RhScH6 (space group R-3m) was studied in PET-OMat-S (machine-learned potential), where its energy of formation equals -0.25 eV/atom.

Within r2SCAN+SOC, Zn2Au4YLa5 (space group I4mm) is found to have an energy of formation of -0.70 eV/atom.

Within SCAN, HgSrSi (space group P63/mmc) is found to have an energy of formation of -0.54 eV/atom.

Ge4Se2STe (space group Cmmm) was studied in HSE, where its energy of formation equals -0.09 eV/atom.

Within r2SCAN+D3(BJ), VSnS3Se (space group P3m1) is found to have an energy of formation of -0.54 eV/atom.

Within r²SCAN, Ga2Ag6Ca3Sr (space group R3m) is found to have an energy of formation of -0.30 eV/atom.

PbZrO4 (space group I41/a) was studied in r²SCAN, where its energy of formation equals -2.31 eV/atom.

Within DFT-LDA, Al2NiSc (space group Cmcm) is found to have an energy of formation of -0.69 eV/atom.

Within r2SCAN+D3(BJ), YKSe2 (space group P-3m1) is found to have an energy of formation of -2.05 eV/atom.

Cu4In3LaO8 (space group R-3m) was studied in vdW-DF (remark: doubtful: it includes the strain energy of another functional's geometry), where its energy of formation equals -1.45 eV/atom.

ZnCaSr (space group P4/nmm) was studied in r2SCAN+D3(BJ), where its energy of formation equals -0.09 eV/atom.

Within DFT-LDA, LaNi4Si (space group Cmmm) is found to have an energy of formation of -0.58 eV/atom.

TlAlK2Te4 (space group I-42m) was studied in r2SCAN+D3(BJ), where its energy of formation equals -0.81 eV/atom.

CdRbAs (space group P4/nmm) was studied in GGA-PBEsol, where its energy of formation equals -0.40 eV/atom.

Within MACE-MPA-0 (machine-learned potential), Sc3SeP2 (space group Immm) is found to have an energy of formation of -1.61 eV/atom.

Within rVV10, CuAgB2O4 (space group C2) is found to have an energy of formation of -1.56 eV/atom.

ZrTiSi (space group P-62m) was studied in HSE, where its energy of formation equals -0.89 eV/atom.

Within HSE, Ag2SrTe2 (space group I4/mmm) is found to have an energy of formation of -0.82 eV/atom.

Within HSE, GaInSe2 (space group C2/c) is found to have an energy of formation of -0.58 eV/atom.

Within optB86b-vdW, ZnBe3At8 (space group C2) (remark: doubtful: it includes the strain energy of another functional's geometry) is found to have an energy of formation of -0.52 eV/atom.

InSc4YN6 (space group Pm) was studied in PET-MAD-S 1.6 (machine-learned potential), where its energy of formation equals -1.78 eV/atom.

TlCs2Cl3 (space group Immm) was studied in r2SCAN+SOC, where its energy of formation equals -1.85 eV/atom.

Within r²SCAN, InZnAgLa (space group F-43m) is found to have an energy of formation of -0.41 eV/atom.

Ba2Ge3Sn (space group Pmm2) was studied in rSCAN (remark: doubtful: it includes the strain energy of another functional's geometry), where its energy of formation equals -0.52 eV/atom.

Within MACE-MPA-0 (machine-learned potential), Zn2Pb3S2Te3 (space group Cm) is found to have an energy of formation of -0.40 eV/atom.

Sr3Li3P2Sb (space group P-62m) was studied in PET-OMAD-S (machine-learned potential), where its energy of formation equals -0.98 eV/atom.

CdNb2Cl6 (space group C2/m) was studied in DFT-LDA (remark: doubtful: it includes the strain energy of another functional's geometry), where its energy of formation equals -1.26 eV/atom.

Al4GaP5 (space group Imm2) was studied in N12, where its energy of formation equals -0.49 eV/atom.

Within rSCAN, Hf2Si (space group P63/mmc) (remark: doubtful: it includes the strain energy of another functional's geometry) is found to have an energy of formation of -0.50 eV/atom. As measured, Hf2Si (I4/mcm) has a formation enthalpy of -190 kJ/mol (298 K).

Mg3N2 (space group P63/mmc) was studied in GGA-PBEsol, where its energy of formation equals -0.75 eV/atom. Measurements on Mg3N2 (cubic, Ia-3) find a formation enthalpy of -461 kJ/mol, or -0.956 eV/atom.

La2CaO4 (space group Fd-3m) was studied in HSE (remark: doubtful: it includes the strain energy of another functional's geometry), where its energy of formation equals -3.24 eV/atom.

Within r²SCAN, GaInCu2O4 (space group Pmma) is found to have an energy of formation of -1.39 eV/atom.